At the PBEsol level, SnSi3O8 (space group P2/m) shows an electron effective mass of 0.41 m_e.
According to HSEsol, Ba3ZrTi2O9 (space group Pmm2) (at 5 GPa) has a calculated band gap of 3.64 eV.
At the LDA level, KYTi2O6 (space group Amm2) shows a hole mass (harmonic mean over directions) of 1.282 m_e.
According to SevenNet-0 (machine-learned potential), Ni2SiGe (space group Pmc21) has a shear modulus (Hill average) of 35.44 GPa and a Young's modulus (Hill average) of 98.48 GPa.
At the PBE level, RuZrPb2O6 (space group P4/mmm, no. 123) shows a density of states within about 0.2 eV of the Fermi level of 0.297 states/eV per atom, a spin polarisation near the Fermi level of -53.16 % and a largest spin moment on one atom of 1.437 μB.
At the r2SCAN level, Ni (space group Fm-3m) shows a bulk modulus of 218 GPa. In the lab, it shows a bulk modulus of 176 GPa (fcc, commercial purity).
At the HSEsol level, Mn2NH (space group R-3m, no. 166) (at the lattice parameters of Mn2NF) shows a calculated band gap of 0.00 eV.
According to MS2, cubic CsGeCl3 (space group Pm-3m) has a bulk modulus of 24 GPa.
At the PBE level, BiGaO4 (space group P3_121, no. 152) (remark: without LO-TO splitting) shows a highest zone-center phonon of 696 cm-1.
According to PBEsol+U, VTiHf2O8 (space group P-42m, no. 111) has a magnetic moment of 0.08 μB/atom.
At the r2SCAN level, InCo4Ge (space group P-6m2, no. 187) shows a density of states within about 0.2 eV of the Fermi level of 0.981 states/eV per atom, a spin polarisation near the Fermi level of -72.19 % and a largest spin moment on one atom of 1.906 μB.
At the r2SCAN level, cotunnite (PbCl2) (space group Pnma) (+3% biaxial strain in the (001) plane) (remark: doubtful) shows an electron effective mass of 1.08 m_e.
At the PBE level, HgSiSb2 (space group P4/mmm, no. 123) shows a density of states within about 0.2 eV of the Fermi level of 0.412 states/eV per atom and a mean Fermi velocity of 9.594 10⁵ m/s.
According to optB88-vdW, Ni4Mn3Al (space group Im-3m) has a magnetic moment of 1.61 μB/atom.
At the PET-OMat-S (machine-learned potential) level, Hf3GeO8 (space group Amm2) shows a volume of 11.2 Å³/atom.
According to MS2, InPO3 (space group R3m, no. 160) ([11-20] axis strained uniaxially by +1.5%) has a calculated band gap of 1.20 eV.